Simulation summary

r2SCAN meta-GGA predicts that the (1 0 0) surface of VNiP (Pnma) (top layer V, then Ni) has an outward relaxation of surface V atoms relative to the slab center of -0.32 Å.
r2SCAN meta-GGA gives the (10-10) surface of HoCuPb (P63mc) (top layer a half-occupied layer of Ho, then CuPb) a surface energy γ of 1.44 J/m^2.
r2SCAN meta-GGA gives the (10-10) surface of GdNi4B (P6/mmm) (top layer Gd2Ni2, then NiB and, on the other side, top layer NiB, then 4 Ni) a mean surface excess energy per unit area of 2.10 J/m^2 and an azimuthally averaged mean surface stress (tensile > 0) of 1.7 N/m.
r2SCAN with HSE06 band edges gives Tb replacing Y in BaY4Si5O17 (P21/m) (4f position, fractional coordinates 0.3, 0.04, 0.62, optimal growth conditions for forming this defect) a defect formation energy at the valence band maximum (q = 0) of 0.05 eV.
r2SCAN meta-GGA predicts that the (111) surface of MgH4C4O6 (C2/c) (ending in half a plane of H over O) has a theoretical surface electronic gap of 4.18 eV.
HSE06 hybrid DFT predicts that the H–vacancy complex (H_i–V_O) in beta-gallium(III) oxide (remark: the atom fills the vacancy) has a metastable double donor level (2+/1+) above Ev of 1.50 eV and a metastable double donor level (2+/1+) below Ec of 2.69 eV.
HSE06 hybrid DFT gives the W–Hf complex (W_In–Hf_In) in bixbyite indium(III) oxide (Ia-3) a total magnetic moment in charge state +3 of 1 Bohr magnetons.
HSE06 hybrid DFT gives the (1 1 0) surface of SnGe2O6 (C2/c) (top layer O, then O and Sn, from the bulk band edges) an electron affinity (EA) of 4.60 eV.